{"formula": "Li2TeO4", "sg": "Imma", "xc": "r2SCAN+rVV10", "bulk modulus [GPa]": 79}
{"formula": "B-type dipraseodymium trioxide", "xc": "r2SCAN", "energy of formation [eV per atom]": -3.6, "expt.": "Pr2O3 (hexagonal, P-3m1): formation enthalpy = -432.5 kcal/mol (298 K)"}